Simulation summary

| Crystal | System | Functional | Remark | Result |
|---|---|---|---|---|
| gaseous RhF2Cl | name: chlorodifluororhodium | G0W0@ωB97X-D3(BJ)//ωB97X-D3(BJ) | not checked against measurements | binding energy of occupied level 19 counted down from the HOMO, degenerate levels counted once 17.4 eV; binding energy of occupied level 20 counted down from the HOMO, degenerate levels counted once 17.6 eV; binding energy of occupied level 21 counted down from the HOMO, degenerate levels counted once 18.1 eV; binding energy of occupied level 22 counted down from the HOMO, degenerate levels counted once 25.3 eV; binding energy of occupied level 23 counted down from the HOMO, degenerate levels counted once 36.2 eV; binding energy of occupied level 24 counted down from the HOMO, degenerate levels counted once 36.8 eV |
| gaseous Rh(EtCp)(cod) | name: (1,5-cyclooctadiene)(ethylcyclopentadienyl)rhodium | G0W0@ωB97X-D3(BJ)//ωB97X-D3(BJ) | not checked against measurements | binding energy of occupied level 19 counted down from the HOMO, degenerate levels counted once 16.2 eV; binding energy of occupied level 20 counted down from the HOMO, degenerate levels counted once 16.6 eV; binding energy of occupied level 21 counted down from the HOMO, degenerate levels counted once 16.9 eV; binding energy of occupied level 22 counted down from the HOMO, degenerate levels counted once 17.5 eV; binding energy of occupied level 23 counted down from the HOMO, degenerate levels counted once 17.8 eV; binding energy of occupied level 24 counted down from the HOMO, degenerate levels counted once 19.1 eV |
| gaseous Ir(allyl)2 | name: bis(allyl)iridium | G0W0@ωB97X-D3(BJ)//ωB97X-D3(BJ) | not checked against measurements | binding energy of occupied level 19 counted down from the HOMO, degenerate levels counted once 24.9 eV; binding energy of occupied level 20 counted down from the HOMO, degenerate levels counted once 25.5 eV |
| gaseous RhMeCl2 | name: dichloro(methyl)rhodium | G0W0@ωB97X-D3(BJ)//ωB97X-D3(BJ) | not checked against measurements; a ground state's spin is unsure | binding energy of occupied level 19 counted down from the HOMO, degenerate levels counted once 15.7 eV; binding energy of occupied level 20 counted down from the HOMO, degenerate levels counted once 23.2 eV; binding energy of occupied level 21 counted down from the HOMO, degenerate levels counted once 24.5 eV; binding energy of occupied level 22 counted down from the HOMO, degenerate levels counted once 24.9 eV |
| gaseous MoCl4(NEt2) | name: tetrachloro(diethylamido)molybdenum | G0W0@ωB97X-D3(BJ)//ωB97X-D3(BJ) | not checked against measurements | binding energy of occupied level 19 counted down from the HOMO, degenerate levels counted once 14.6 eV; binding energy of occupied level 20 counted down from the HOMO, degenerate levels counted once 15.7 eV; binding energy of occupied level 21 counted down from the HOMO, degenerate levels counted once 15.8 eV; binding energy of occupied level 22 counted down from the HOMO, degenerate levels counted once 17.5 eV; binding energy of occupied level 23 counted down from the HOMO, degenerate levels counted once 17.9 eV; binding energy of occupied level 24 counted down from the HOMO, degenerate levels counted once 20.1 eV |
| gaseous Ta(NtBu)(NH2)2 | name: diamido(tert-butylimido)tantalum | G0W0@ωB97X-D3(BJ)//ωB97X-D3(BJ) | not checked against measurements | binding energy of occupied level 19 counted down from the HOMO, degenerate levels counted once 26.1 eV |
| gaseous IrCp(vtms) | name: (cyclopentadienyl)(vinyltrimethylsilane)iridium | G0W0@ωB97X-D3(BJ)//ωB97X-D3(BJ) | not checked against measurements | binding energy of occupied level 19 counted down from the HOMO, degenerate levels counted once 15.8 eV; binding energy of occupied level 20 counted down from the HOMO, degenerate levels counted once 17.8 eV; binding energy of occupied level 21 counted down from the HOMO, degenerate levels counted once 18.2 eV; binding energy of occupied level 22 counted down from the HOMO, degenerate levels counted once 18.4 eV; binding energy of occupied level 23 counted down from the HOMO, degenerate levels counted once 21.8 eV; binding energy of occupied level 24 counted down from the HOMO, degenerate levels counted once 22.4 eV |
| gaseous MnCp(CO)(N2) | name: carbonyl(cyclopentadienyl)(dinitrogen)manganese | G0W0@ωB97X-D3(BJ)//ωB97X-D3(BJ) | not checked against measurements; a ground state's spin is unsure | binding energy of occupied level 19 counted down from the HOMO, degenerate levels counted once 18.0 eV; binding energy of occupied level 20 counted down from the HOMO, degenerate levels counted once 18.1 eV; binding energy of occupied level 21 counted down from the HOMO, degenerate levels counted once 18.1 eV; binding energy of occupied level 22 counted down from the HOMO, degenerate levels counted once 19.8 eV; binding energy of occupied level 23 counted down from the HOMO, degenerate levels counted once 22.6 eV; binding energy of occupied level 24 counted down from the HOMO, degenerate levels counted once 27.1 eV |
| gaseous NiCp2 | name: bis(cyclopentadienyl)nickel | G0W0@ωB97X-D3(BJ)//ωB97X-D3(BJ) | not checked against measurements | binding energy of occupied level 19 counted down from the HOMO, degenerate levels counted once 17.8 eV; binding energy of occupied level 20 counted down from the HOMO, degenerate levels counted once 22.3 eV; binding energy of occupied level 21 counted down from the HOMO, degenerate levels counted once 26.9 eV |
| gaseous HfCp(NMe2)3 | name: (cyclopentadienyl)tris(dimethylamido)hafnium | G0W0@ωB97X-D3(BJ)//ωB97X-D3(BJ) | not checked against measurements | binding energy of occupied level 19 counted down from the HOMO, degenerate levels counted once 26.6 eV; binding energy of occupied level 20 counted down from the HOMO, degenerate levels counted once 27.0 eV; binding energy of occupied level 21 counted down from the HOMO, degenerate levels counted once 39.1 eV |
| gaseous Mo(EtCp)(CO) | name: carbonyl(ethylcyclopentadienyl)molybdenum | G0W0@ωB97X-D3(BJ)//ωB97X-D3(BJ) | not checked against measurements | binding energy of occupied level 19 counted down from the HOMO, degenerate levels counted once 18.1 eV; binding energy of occupied level 20 counted down from the HOMO, degenerate levels counted once 20.3 eV; binding energy of occupied level 21 counted down from the HOMO, degenerate levels counted once 22.5 eV; binding energy of occupied level 22 counted down from the HOMO, degenerate levels counted once 24.6 eV; binding energy of occupied level 23 counted down from the HOMO, degenerate levels counted once 26.9 eV; binding energy of occupied level 24 counted down from the HOMO, degenerate levels counted once 32.2 eV |
| gaseous Ru(chd)(CO)3 | name: tricarbonyl(1,3-cyclohexadiene)ruthenium | G0W0@ωB97X-D3(BJ)//ωB97X-D3(BJ) | not checked against measurements | binding energy of occupied level 19 counted down from the HOMO, degenerate levels counted once 23.3 eV; binding energy of occupied level 20 counted down from the HOMO, degenerate levels counted once 24.0 eV; binding energy of occupied level 21 counted down from the HOMO, degenerate levels counted once 26.4 eV; binding energy of occupied level 22 counted down from the HOMO, degenerate levels counted once 34.5 eV |
| gaseous As(NEt2)2(OH) | name: bis(diethylamino)(hydroxy)arsine | G0W0@ωB97X-D3(BJ)//ωB97X-D3(BJ) | - | binding energy of occupied level 19 counted down from the HOMO, degenerate levels counted once 18.1 eV; binding energy of occupied level 20 counted down from the HOMO, degenerate levels counted once 18.9 eV |
| gaseous Ga(OiPr)2 | name: diisopropoxogallium | G0W0@ωB97X-D3(BJ)//ωB97X-D3(BJ) | not checked against measurements | binding energy of occupied level 19 counted down from the HOMO, degenerate levels counted once 24.2 eV; binding energy of occupied level 20 counted down from the HOMO, degenerate levels counted once 24.4 eV; binding energy of occupied level 21 counted down from the HOMO, degenerate levels counted once 26.0 eV; binding energy of occupied level 22 counted down from the HOMO, degenerate levels counted once 26.1 eV; binding energy of occupied level 23 counted down from the HOMO, degenerate levels counted once 30.1 eV |
| gaseous ZrCl2(NMe2)2 | name: dichlorobis(dimethylamido)zirconium | G0W0@ωB97X-D3(BJ)//ωB97X-D3(BJ) | not checked against measurements | binding energy of occupied level 19 counted down from the HOMO, degenerate levels counted once 37.1 eV |
| gaseous NbF4(OtBu) | name: (tert-butoxo)tetrafluoroniobium | G0W0@ωB97X-D3(BJ)//ωB97X-D3(BJ) | not checked against measurements | binding energy of occupied level 19 counted down from the HOMO, degenerate levels counted once 17.2 eV; binding energy of occupied level 20 counted down from the HOMO, degenerate levels counted once 19.7 eV; binding energy of occupied level 21 counted down from the HOMO, degenerate levels counted once 23.4 eV; binding energy of occupied level 22 counted down from the HOMO, degenerate levels counted once 25.9 eV; binding energy of occupied level 23 counted down from the HOMO, degenerate levels counted once 31.5 eV; binding energy of occupied level 24 counted down from the HOMO, degenerate levels counted once 35.2 eV |